Simulation summary

N substituting for O (N_O) (next to 3 Hf) in HfPbO3 [P-1] (1 out of 18) was studied in DFT-HSE06 (remark: doubtful: a missing or small moment may come from starting with too little spin, or none), where its substitution energy E_sub equals 5.57 eV.
Bi substituting for Ge (Bi_Ge) in AuInBaGe2 [I4mm] (1 out of 10) was studied in DFT-r2SCAN, where its N(E) within ~0.4 eV of EF equals 0.341 states/eV per atom.
Within mTASK, wolframite NbInO4 is found to have a theoretical widest DOS gap near the Fermi level EF of 4.487 eV and a theoretical energy of the lowest unoccupied state relative to the highest occupied state of 4.487 eV.
Within SevenNet-0 (machine-learned potential), Ca5ZnO6 [C2/m] is found to have a lowest optical-branch frequency at the BZ center (negative for an imaginary mode) of 59.98 1/cm.
Within SG4, Cl substituting for S (Cl_S) (site 2 of 2) in GaIn7Se6S2 [Pm] (1 out of 4) (remark: doubtful: it includes the strain energy of another functional's geometry) is found to have a substitution energy E_sub of 0.52 eV.
Ti3Pd5 [P4/mmm] was studied in DFT (LDA), where its N(E) within ~0.4 eV of EF equals 0.820 states/eV per atom.
Zr2NiGeSi [C2/m] was studied in DFT-HSE06, where its N(E) within ~0.4 eV of EF equals 0.386 states/eV per atom.
A neutral missing Zn atom (v_Zn) (site 3 of 3) in Zn3Pd [C2/m] (Pd-rich case, periodic cell with 32 atoms) was studied in DFT-PBEsol (remark: doubtful), where its defect formation enthalpy ΔHf equals 0.41 eV.
InSc3N4 [Pmmn] was studied in TASK, where its theoretical direct gap Eg,dir equals 1.493 eV.
A neutral Zr vacancy in Zr2Ge3SiN8 [Imm2] (28-atom cell, from the pure elements) was studied in DFT-PBEsol, where its defect formation enthalpy ΔHf equals 9.94 eV.
Within DFT-r2SCAN, CuNiSc(100) [Cmcm] (film thickness 3.9 Å) is found to have a surface energy per unit area of 1.76 J/m^2.
Within PET-OMat-S (machine-learned potential), GaFe2Y2 [P2/m] is found to have a B0 of 79 GPa.
VNi8 [I4/mmm] was studied in DFT-PBEsol, where its B0 equals 237 GPa.
Within v2-sregTM, Fe5Ti4Zr [P4/mmm] is found to have a N(E) within ~0.2 eV of EF of 0.289 states/eV per atom.
Within r²SCAN+D4, the (001) surface of UB2C [Pmma] (8.1 Å film) is found to have a surface energy per unit area of 3.42 J/m^2.
Re substituting for Al (Re_Al) in NiAs-type AlP (1 out of 24) was studied in DFT-r2SCAN, where its unit cell dimension a equals 3.613 Å, its c lattice constant equals 5.639 Å, its average bond length at the dopant site (6 nearest neighbors) equals 2.478 Å and its relative variation of the volume per atom equals -0.354 %.
Within DFT-r2SCAN, Lu substituting for Ca (Lu_Ca) (site 2 of 3) in Gd4Ca3O9 [R3] (1 out of 6) (remark: doubtful: this method may have relaxed the cell to another structure than the given one) is found to have a total spin moment per cell of 57 Bohr magnetons.
Pd6Ca2Ge3 [P31m] was studied in BEEF-vdW, where its N(E) within ~0.4 eV of EF equals 0.474 states/eV per atom.
TaAu5 [C2/m] was studied in DFT-r2SCAN, where its minimum nearest-neighbour distance equals 2.824 Å.
A (010) film of Fe2P2O7 (thickness of about 12 Å, with substitution of the outermost Fe by Cr) was studied in DFT-r2SCAN, where its maximum atom-resolved spin moment equals 3.494 Bohr magnetons.
Within DFT-r2SCAN, a neutral Ba vacancy (6-fold site) in Ba4MgAg2 [P63/mmc] (42-atom cell) is found to have an average outward breathing displacement of the defect's nearest neighbours of 0.666 Å and a maximum host-atom displacement Δr_max of 0.692 Å.
Al4Ga3P7 [R3] was studied in RS-DDH, where its theoretical widest DOS gap near the Fermi level EF equals 2.312 eV and its theoretical energy of the lowest unoccupied state relative to the highest occupied state equals 2.312 eV.
SnNb8(100) [I4/mmm] (film thickness 9.8 Å) was studied in DFT-r2SCAN, where its surface energy per unit area equals 2.62 J/m^2.
Within DFT-r2SCAN, CaBa3TeSe3 [Amm2] is found to have a hole effective mass (harmonic mean over directions) of 0.485 m₀ and a ΔE_mix vs. Cmmm Ba3CaSe4 and Cmmm Ba3CaTe4 of 8.596 meV/atom.
Mg5CaSe6 [C2/m] was studied in N12, where its theoretical bandgap energy equals 2.13 eV.
Si substituting for P (Si_P) in PNO [P32] (1 out of 18) was studied in DFT-PBEsol, where its substitution energy E_sub equals 0.02 eV.
Within DFT-HSE06, Cu substituting for Zn (Cu_Zn) (site 3 of 3) in Zn3MgSe3Te [R3m] (1 out of 12) (remark: doubtful: a missing or small moment may come from starting with too little spin, or none) is found to have a theoretical widest DOS gap near the Fermi level EF of 1.354 eV, a total spin moment per cell of 0.000 Bohr magnetons and a maximum atom-resolved spin moment of 0.000 Bohr magnetons.
Ge substituting for Al (Ge_Al) in AlNiTa4 [P4/mcc] (1 out of 4) was studied in PET-OMAD-S (machine-learned potential), where its substitution energy E_sub equals -0.97 eV.
ZrTiCrN3(110) [I4mm] (film thickness 6.5 Å) was studied in DFT-PBEsol, where its work function φ equals 2.90 eV.
Within HISS, Au3Pd2Ca2 [C2/m] is found to have a N(E) within ~0.2 eV of EF of 0.252 states/eV per atom.
CO2 [C2] was studied in WC, where its electron band mass equals 1.88 m₀.
Within DFT-PBEsol, a neutral missing Sn atom (v_Sn) (site 3 of 3) in Sn3Ge5 [Cm] (Ge-rich case, periodic cell with 32 atoms) is found to have a defect formation enthalpy ΔHf of 2.17 eV.